amorphous Al2O3, reaction Al-O + HF → Al-F + H-O of one molecule with one Al-O bond, at one 1.68 Å bond picked for a low product, with the attacked Al bonded to 4 O, and the leaving O to 2 Al at an angle of 125° to the bond, in the product by r2SCAN+rVV10 (remark: a learned potential made the glass; other bonds change too; the molecule falls apart with no barrier; the attacked bond doesn't fully break) -> distance from the attacked Al to the leaving O 1.88 Å, distance from the attacked Al to the molecule's F 1.84 Å, distance from the molecule's F to the transferred H 2.47 Å, distance from the leaving O to the transferred H 0.97 Å
amorphous phase of HfAl2O5, reaction Al-O + NH3 → Al-NH2 + H-O of one molecule with one Al-O bond, product, from one representative scissile bond (1.85 Å) with the attacked Al centre bound to 5 O and the leaving-group O bound to 3 Al at 100° and 131° to the scissile bond by r2SCAN+rVV10 (remark: a learned potential made the glass; other bonds change too) -> distance from the attacked Al to the leaving O 3.33 Å, distance from the attacked Al to the molecule's N 1.95 Å, distance from the molecule's N to the transferred H 2.96 Å, distance from the leaving O to the transferred H 1.19 Å